{"compound": "Re5Ni intermetallic", "space_group": "P4/mmm", "method": "PET-OMat-S (machine-learned potential)", "lowest optical phonon at the zone centre (negative if imaginary) [cm⁻¹]": 74.60}
{"compound": "Al1 As4 Ga6 Sb3", "space_group": "Imm2", "method": "PET-MAD-S 1.6 (machine-learned potential)", "lowest optical phonon at the zone centre (negative if imaginary) [cm⁻¹]": 42.56}
{"compound": "Br2 Li1 O4 Sb3", "space_group": "Amm2", "method": "r2SCAN+D4", "lowest optical phonon at the zone centre (negative if imaginary) [cm⁻¹]": 65.79, "mean electronic relative permittivity": 5.771, "long-wavelength refractive index (mean over directions)": 2.402}
{"compound": "LaAuPb intermetallic", "space_group": "P6_3mc", "method": "DFT (r2SCAN)", "lowest optical phonon at the zone centre (negative if imaginary) [cm⁻¹]": 53.02}
{"compound": "AgSbSn", "space_group": "R-3m", "method": "PET-OMat-S (machine-learned potential)", "remark": "doubtful: it relaxed to a cell whose proportions differ from the given one's by over 8%", "lowest optical phonon at the zone centre (negative if imaginary) [cm⁻¹]": 33.94}
{"compound": "CSe2 (carbon diselenide)", "space_group": "P4_2/mnm", "system": "at 2 GPa", "method": "PET-MAD-S 1.6+D3(BJ) (machine-learned potential)", "lowest optical phonon at the zone centre (negative if imaginary) [cm⁻¹]": 52.74}
{"compound": "indium yttrium sulfide InYS2", "space_group": "Cmme", "method": "PET-MAD-S 1.6 (machine-learned potential)", "lowest optical phonon at the zone centre (negative if imaginary) [cm⁻¹]": -44.97}
{"compound": "Sc2O2Se", "space_group": "P-3m1", "method": "DFT (PBEsol)", "lowest optical phonon at the zone centre (negative if imaginary) [cm⁻¹]": 149.8}
{"compound": "Co2RuPd intermetallic", "space_group": "P2_1/m", "method": "PET-OMat-S (machine-learned potential)", "lowest optical phonon at the zone centre (negative if imaginary) [cm⁻¹]": 72.46}
{"compound": "scandium vanadium chromium oxide ScVCr2O6", "space_group": "R3", "method": "MACE-MPA-0 (machine-learned potential)", "remark": "not the ground state", "lowest optical phonon at the zone centre (negative if imaginary) [cm⁻¹]": 216.1}
{"compound": "Y3Ga5O12 (YGG)", "space_group": "Ia-3d", "method": "DFT (r2SCAN)", "lowest optical phonon at the zone centre (negative if imaginary) [cm⁻¹]": 105.0}
{"compound": "TaV7 intermetallic", "space_group": "I4/mmm", "method": "PET-MAD-S 1.6 (machine-learned potential)", "lowest optical phonon at the zone centre (negative if imaginary) [cm⁻¹]": 119.6}